DFT results

hexagonal La2O3, Sn_La, total spin moment of 1 μB in the 0 charge state and 0 μB in the -1 charge state by HISS (remark: one charge is never the lowest (negative U)) => mass-weighted displacement ΔQ between the charge states (0/-1) 2.92 amu^½ Å, largest displacement of an atom between the charge states (0/-1) 0.19 Å